First-principles data

| compound | symmetry | theory | volume [Å³ per atom] |
|---|---|---|---|
| Co3FeMnNi3 | R-3m, rhombohedral | MEAM (force field) | 11 |